Q: What does transition-state theory on ωB97M-V//r2SCAN+rVV10 give for the reaction [C2H3O2]* + Ru(chd)(CO)3 → [C2H3O2]Ru(chd)(CO)2* + CO (Ru(chd)(CO)3 = tricarbonyl(1,3-cyclohexadiene)ruthenium) at a full inhibitor layer of acetic acid (bound by AcOH + OH* → C2H3O2* + H2O; 3.4 per nm²), less one molecule per cell, on amorphous SiO2 with 4.1 OH per nm² (1.45 nm² cell, gas at 10 Pa) (remark: not checked against measurements; from a constrained structure, not a true saddle; one patch of a glass that a learned potential made; the slab has a lower form; with estimated vibrations)?
A: The common logarithm of the net per-site reaction rate in s⁻¹ at 150 °C, competition from other reactions ignored is -11.9, the common logarithm of the net per-site reaction rate in s⁻¹ at 250 °C, competition from other reactions ignored is -9.6 and the common logarithm of the net per-site reaction rate in s⁻¹ at 350 °C, competition from other reactions ignored is -8.0.